First-principles data

compound & symmetry & system & theory & remark & result \\
\hline
Al & Fm-3m & Cd on Al's site & optB86b-vdW on r²SCAN geometries & not checked against measurements & dissolution energy of Cd, referenced to bulk Cd 0.55 eV \\
silanol-terminated SiO2(101) in the α-cristobalite structure, α_OH = 4.9 OH/nm² (single silanols only) & - & reaction O-Sb(NMe2)2* + H2O → O-Sb(NMe2)(OH)* + HNMe2 (co-reactant's ligand exchange; following O-H* + Sb(NMe2)3 → O-Sb(NMe2)2* + HNMe2; the grafted Sb is bonded to one O of the surface), 1.63 nm² cell & HSE06-D3(BJ)//r²SCAN+rVV10 & r2SCAN+rVV10 missed its lab check on barriers; a higher saddle may lie on the way; other bonds change too; the saddle covers only a later part of the step & effective energy barrier including the desorption step (largest climb from any state to any later state) 0.48 eV \\